BLYP predicts that the (010) face of NbCo2B2 (niobium cobalt boride) [Cmc2_1] (19.0-Å-thick slab) has a mean density of states in a window of roughly ±0.2 eV centred on E_F of 0.739 states/eV per atom.